Calculated properties

The reaction O-SiH2(NEt2)* + NH3 → O-SiH2(NH2)* + HNEt2 (co-reactant's ligand exchange; following O-H* + SiH2(NEt2)2 → O-SiH2(NEt2)* + HNEt2; the grafted Si is bonded to one O of the surface) on alpha-cristobalite SiO2 (101) surface, single silanol coverage 4.9 /nm² (surface cell area 1.63 nm²) was studied in ωB97M-V//r2SCAN+rVV10 with a CCSD(T) cluster correction (remark: r2SCAN+rVV10 missed its lab check on barriers; a higher saddle may lie on the way; the saddle covers only part of the step), where its activation barrier (from the adsorbed state) equals 0.69 eV, its transition-state energy (relative to the separated reactants) equals 0.21 eV, its reverse barrier (from the adsorbed products) equals 0.57 eV and its overall barrier (largest rise from any state to a later one, desorption included) equals 0.69 eV.